formula & symmetry & functional & energy of formation [eV/atom] \\
\hline
BaY2O4 & Pnma & DFT-r2SCAN & -3.6 \\
bismuth orthoniobate & Pnna & r²SCANh & -2.3 \\
Ag2 Se1 Sn1 Te3 Zn1 & Cm & DFT-PBEsol & -0.2 \\
Mn1 Pd2 & Pnma & DFT-r2SCAN & -0.5 \\
S2 Se1 Zn3 & Imm2 & DFT-r2SCAN & -0.9 \\
C1 Fe3 Ga1 & R$\bar{3}$m & DFT-r2SCAN & 0.0 \\
B4 Os3 Sc1 & Cmcm & DFT-r2SCAN & -0.5 \\
Sc5SiSe5 & C2/m & DFT-r2SCAN & -1.8 \\
B6 Ta2 Ti3 & Cmmm & DFT-r2SCAN & -1.0 \\
Ca1 Cu4 In1 & F$\bar{4}$3m & DFT-r2SCAN & -0.2 \\
Ni12 P7 Sc2 & P$\bar{6}$ & DFT-PBEsol & -0.9 \\
BaCuTeF & P4/nmm & r²SCAN+rVV10 & -2.2 \\